DFT results

Q: What does DFT-PBE give for In3GaTe4 in I422 (+3% biaxial strain in the (001) plane)?
A: The cell volume per atom is 33.5 Å3/atom.

Task: estimate the DFT-PBE result for Sr2HfSnO6 in C2/m (at 4 GPa).
Answer: average electron effective mass 0.40 m_0

Task: estimate the DFT-PBE result for orthorhombic InAlPSb in Pmm2 (+3% [010]/[100] shear strain) (remark: without LO-TO splitting).
Answer: maximum zone-center phonon frequency (no LO-TO splitting) 350 cm-1

Q: What does PET-OMAD-S (machine-learned potential) give for hexagonal ZrTiN$_{2}$ in P$\bar{6}$m2 (ε$_{biax}$ = +0.75% in the (0001) plane)?
A: The softest optical mode frequency at q = 0 (negative if unstable) is 195.3 cm-1.

Q: What does GW (G0W0@LDA) give for cubic BaTiO3 in Pm-3m?
A: The calculated direct band gap is 3.262 eV.
In the lab, BaTiO3 (Pm-3m) shows a band gap of 3.41 eV (thermal gap from high-temperature equilibrium conductivity (above 600 C), conductivity minimum vs PO2).

Task: estimate the DFT-PBEsol result for orthorhombic GaAlN$_{2}$ in Pmn2$_{1}$ (ε$_{biax}$ = +3% in the (100) plane).
Answer: average electron effective mass 0.23 m_0

Q: What does r2SCAN+rVV10 give for Cu2InGaO4 in P-3m1 (+2.4% biaxial strain in the (10-10) plane)?
A: The energy relative to the unstrained structure is 13.86 meV atom⁻¹ and the average in-plane stress (tensile positive) is 7.376 GPa.

Task: estimate the DFT-PBE result for cubic MgZnGa$_{4}$O$_{8}$ in F$\bar{4}$3m (ε$_{biax}$ = -1.2% in the (110) plane).
Answer: average electron effective mass 0.25 m_0

Task: estimate the DFT-PBEsol result for monoclinic Ta$_{4}$Co$_{7}$Ag in C2/m.
Answer: average Ag-site bond length (6 nearest neighbors) 2.421 Å

Task: estimate the DFT-PBE result for tetragonal VNbC$_{2}$ in P4/mmm.
Answer: bulk modulus K 296 GPa

Task: estimate the MACE-MPA-0+D3(BJ) (machine-learned potential) result for FeOCl-type titanium nitride bromide (-4.5% uniaxial strain parallel to [001]) (remark: without LO-TO splitting).
Answer: maximum zone-center phonon frequency (no LO-TO splitting) 578 cm-1

Q: What does DFT-PBE give for orthorhombic CsO$_{3}$Cl in Pmn2$_{1}$ (ε$_{biax}$ = +4.5% in the (100) plane) (remark: doubtful)?
A: The hole eff. mass (directional harmonic avg.) is 8.617 m_0.

Q: What does DFT-PBEsol give for rhombohedral cobalt aluminide (CoAl) in R$\bar{3}$m (-0.75% uniaxial strain parallel to [11$\bar{2}$0])?
A: The cell volume per atom is 11.9 Å3/atom.

Q: What does DFT-PBEsol give for In2GaScN4 in I-4 (+2.4% biaxial strain in the (100) plane) (remark: doubtful)?
A: The hole eff. mass (directional harmonic avg.) is 1.671 m_0.

Task: estimate the SCAN result for orthorhombic W$_{3}$MoSe$_{8}$ in Pmm2.
Answer: calculated band gap E$_{g}$ 1.06 eV

Task: estimate the PET-OMat-S (machine-learned potential) result for CrB-type CuZr (ε$_{biax}$ = -1.5% in the (100) plane).
Answer: energy relative to the unstrained structure 3.507 meV atom⁻¹ and average in-plane stress (tensile positive) -1.865 GPa